First-principles data

anisotropic Eliashberg theory in r²SCAN run on TiNbB₄ (P6/mmm, hexagonal), spin-orbit: if heavy finished: superconducting transition temperature from anisotropic Eliashberg theory in r2SCAN, including any correction for spin-orbit coupling = 0.1 K
Boltzmann equation in r²SCAN run on CsYZnTe₃ (Cmcm, orthorhombic), temperature: 300 finished: κl,avg (300 K, phonon BTE, r2SCAN) = 0.98 W/m·K, lattice contribution to the thermal conductivity along the least conducting axis at 300 K, calculated by solving the BTE with the r²SCAN functional = 0.40 W/m·K, max/min LTC anisotropy at 300 K (DFT-r2SCAN + BTE) = 3.99, mode-averaged phonon linewidth normalized by frequency at 300 K with the r2SCAN meta-GGA = 2.7 %, wave-like tunneling fraction of the lattice thermal conductivity at 300 K calculated with r2SCAN = 9.00 %
DFT-PBEsol run on Ta₂WB₄ (Imm2, orthorhombic) finished: calculated density = 14.04 g/cm³, ΔE vs. competing phases = 5 meV atom⁻¹, density of states at the Fermi level = 0.34 per eV per atom
r²SCAN+U run on Bi₂FeScO₆ (Pc, monoclinic) finished: G = 41 GPa, E = 108 GPa
hybrid DFT (HSE06) run on Cu₉Cd₃SnSb₃Se₁₂S (R3, rhombohedral) finished: net spin moment = 0.00 μB/atom
DFT (r2SCAN) run on Be₁₀O₇N₂ (R3m, rhombohedral) finished: calculated density = 2.93 g/cm³, ΔE vs. competing phases = 27 meV atom⁻¹, E_coh = 6.04 eV/atom
DFT (r2SCAN) run on Cs₃Al₃Ti₄SiO₁₆ (P-42m, tetragonal) finished: G = 28 GPa, E = 76 GPa
DFT (r2SCAN) run on (111) L12 trinickel silicide surface, non-spin-polarized finished: surface energy γ = 2.17 J/m²
DFT (r2SCAN) run on TaVRe₂ (Fm-3m, cubic) finished: calculated density = 16.66 g/cm³, ΔE vs. competing phases = 62 meV atom⁻¹, E_coh = 7.34 eV/atom, density of states at the Fermi level = 0.27 per eV per atom
DFT (r2SCAN) run on Be₂Si₈C₉ (P-4m2, tetragonal) finished: calculated density = 3.14 g/cm³, ΔE vs. competing phases = 28 meV atom⁻¹, E_coh = 6.24 eV/atom
r²SCAN+rVV10 run on (100) Ba₃PbSe₄ surface (Pm-3m, cubic) finished: surface energy γ = 0.38 J/m²
r²SCANh run on Ba2InUS6 (P21/c) finished: net spin moment = 0.00 μB/atom
DFT (r2SCAN) run on (10-12) YHfTaB₆ surface (P6mm, hexagonal) finished: surface energy γ = 2.99 J/m²
DFT (r2SCAN) run on KBaSr₂Ca₄Nb₈O₂₄ (Pmmm, orthorhombic) finished: E_form = -3.04 eV/atom
DFT (r2SCAN) run on Ba₂Ti₃O₈ (C2/m, monoclinic) finished: calculated density = 4.83 g/cm³, ΔE vs. competing phases = 77 meV atom⁻¹, E_coh = 6.47 eV/atom [experiment: Ba2Ti3O8 (phase not stated): density 5.91 g/cm³]
hybrid DFT (HSE06) run on calcium molybdenum oxide (I4₁/amd, tetragonal) finished: net spin moment = 0.00 μB/atom
DD-RSH-CAM run on CaMg₂P₂ (P-3m1, trigonal) finished: theoretical band gap Eg = 2.35 eV
DFT (r2SCAN) run on WH2 (P63mc) finished: net spin moment = 0.00 μB/atom
r²SCAN+rVV10 run on AuSbTe (P213) finished: theoretical band gap Eg = 0.00 eV
HSE06+D3 run on AlSBr (Pna21) finished: volume per atom = 27.2 Å³ per atom
DFT (r2SCAN) run on Co2Pd3 (R-3m) finished: site magnetic moment (max.) = 2.11 μ_B, μ_0M_s = 0.83 T, Fermi-level spin polarization magnitude = 66 %, FM stabilisation energy against the most favourable competing order = 7 meV per magnetic atom
r²SCAN+rVV10 run on BeB₂Se₄ (I-4, tetragonal) finished: bulk modulus = 82 GPa
at 0 K, r²SCAN run on silver metaniobate (Pmc2₁, orthorhombic) finished: maximum clamped Pockels coefficient r^S = 70.93 pm/V, clamped n³r along the optimal direction = 1055.8 pm/V, largest clamped electro-optic figure of merit n³r/ε with ε along the field = 11.79 pm/V
r²SCAN+rVV10 run on Mo5Ru (P-3m1), (10-10) surface finished: surface energy γ = 3.20 J/m²